Simulation summary

formula & symmetry & case & theory & remark & result \\
\hline
Ta4Ru2C & Fd-3m & - & r²SCAN, at 300 K with vibrations & - & equilibrium volume at 300 K (r2SCAN + phonons) 15.10 Å³/atom \\
tin molybdenum oxide (SnMo2O8) & P21/c & - & vdW-DF3-opt2 & - & magnetization M 0.00 μB per atom \\
lead vanadium oxide (PbV2O7) & Pa-3 & - & r²SCAN & - & calculated band gap 2.33 eV \\
neodymium scandium telluride (NdScTe6) & C2/m & - & r²SCAN+rVV10, from the optical spectrum & - & free-carrier plasma energy 5.90 eV \\
barium zinc bromide (BaZnBr4) & Pnna & temperature: 300 & r²SCAN & - & max. principal κ_L (300 K, BTE, r2SCAN) 0.60 W/(m K); isotopically pure average lattice thermal conductivity at 300 K (r2SCAN, BTE) 0.50 W/(m K); four-phonon contribution to the total scattering rate of heat-carrying phonons at 300 K (BTE, r2SCAN) 18.0 %; phonon mean free path at 50% cumulative lattice thermal conductivity at 300 K (BTE, r2SCAN) 10.4 nm; r2SCAN phonon thermal conductivity in the a direction at 300 K from Boltzmann transport theory 0.60 W/(m K); κ_lat,b (300 K, BTE, r2SCAN) 0.52 W/(m K) \\
trigonal iridium ditelluride & - & - & r²SCAN+rVV10 & - & magnetization M 0.00 μB per atom \\
niobium gallium germanide (Nb12GaGe3) & Fm-3 & (3 1 1) surface & r²SCAN & - & surface energy 2.09 J/m2 \\
hafnium titanium oxide (HfTi2O6) & P42/mnm & (2 1 1) surface & r²SCAN & - & surface energy 0.98 J/m2 \\
cadmium platinum oxide (CdPt3O6) & Cmmm & (0 0 1) surface & r²SCAN & may be polar & surface energy 1.79 J/m2 \\
bismuth ruthenate pyrochlore & - & - & SCAN & - & magnetization M 0.00 μB per atom \\
BeSi2B2 & Pnma & - & r²SCAN & - & atomic volume 10.6 Å³/atom \\
strontium manganese germanide (Sr8MnGe) & R3m & wavelength: 555, thickness: 10 & r²SCAN, from the optical spectrum & - & free-carrier plasma energy 1.22 eV \\
barium zirconium oxide (Ba2Zr7O16) & R-3 & - & r²SCAN & - & atomic volume 13.2 Å³/atom \\
cesium gold silicide (Cs3AuSi4) & Pmmn & temperature: 300 & r²SCAN & - & max. principal κ_L (300 K, BTE, r2SCAN) 0.72 W/(m K); isotopically pure average lattice thermal conductivity at 300 K (r2SCAN, BTE) 0.52 W/(m K); four-phonon contribution to the total scattering rate of heat-carrying phonons at 300 K (BTE, r2SCAN) 19.3 %; phonon mean free path at 50% cumulative lattice thermal conductivity at 300 K (BTE, r2SCAN) 10.3 nm; r2SCAN phonon thermal conductivity in the a direction at 300 K from Boltzmann transport theory 0.49 W/(m K); κ_lat,b (300 K, BTE, r2SCAN) 0.34 W/(m K) \\
Ca3YO4 & C2/m & - & r²SCAN, for the best-conducting or the mean polarisation & - & threshold energy for interband transitions to give ε″ = 1 (most conductive or averaged polarisation) 5.63 eV; lowest plasmon excitation energy (polarization-averaged or polarized along the best-conducting direction) 2.28 eV \\
Sr2PbTiO6 & P21/c & (100) surface & r²SCAN & - & surface energy 1.06 J/m2 \\
Ge7SiO16 & Immm & - & HSE & - & atomic volume 9.1 Å³/atom \\
scandium nickel tin telluride (Sc2Ni2SnTe) & P-4m2 & - & HSE & - & calculated lowest direct bandgap 0.25 eV; crystal density 6.70 g/cc; energy relative to the most stable decomposition products 13 meV per atom \\
CuBeAuSiTe4 & I-4 & - & HSE06+D3 & - & magnetization M 0.00 μB per atom \\
AuAlGeSe4 & I-4 & temperature: 600, bands: hse06, carriers: holes, doping: 19 & AMSET without the carriers' screening of phonons (r²SCAN's bands fitted to HSE06's, with spin-orbit coupling) & - & hole mobility at 600 K (AMSET) 4 cm²/(V s); AMSET hole mobility along the second-best axis at 600 K 5 cm²/(V s); POP share of the total hole scattering rate at 600 K (pure crystal) 89 %; polar optical phonon scattering rate of holes in the pure crystal at 600 K 232.4 per ps; hole drift mobility μ computed using AMSET at a carrier density of 10¹⁹ cm⁻³ and 600 K 4 cm²/(V s); AMSET-predicted p-type electrical conductivity at a carrier density of 10¹⁹ cm⁻³ and T = 600 K 6 S/cm \\
CdGe6Te7 & R3 & - & r²SCAN & - & formation energy from the elements -0.07 eV/atom \\
cesium gold oxide (Cs9AuO) & Cmmm & (0 6 1) surface & r²SCAN & - & surface energy 0.08 J/m2 \\
mercury tin sulfide (HgSnS) & P21/m & (2 0 -1) surface & r²SCAN+rVV10 & - & surface energy 0.27 J/m2 \\
Sc4ZrP5 & P63/mmc & - & r²SCAN & - & shear modulus G 73 GPa; tensile modulus 179 GPa \\